Computed values

Calculations on an O vacancy near the interface of amorphous HfO2 on monolayer WSe2 (6.3 Å into the amorphous HfO2 from interface 2, at a site bonded to 3 Hf) with HISS (remark: one site in one model; one charge is only metastable; the defect moves or rebonds away from this site; not converged with the cell's size; a lower structure may be missing; the same calculation in HSE06 missed its lab check) yield a transition level above valence band of monolayer WSe2 (+2/+1) of 4.20 eV.
With TASK, we obtain for an O dangling bond (backed by one Al) near the interface of amorphous Al2O3 on monolayer WSe2 (1.0 Å into the amorphous Al2O3 from interface 2) (remark: one site in one model; one charge is only metastable; a nearby site is lower; a lower state of another sort isn't counted; the defect moves or rebonds away from this site; the same calculation in HSE06 missed its lab check) a transition level above valence band of monolayer WSe2 (0/-1) of -0.83 eV.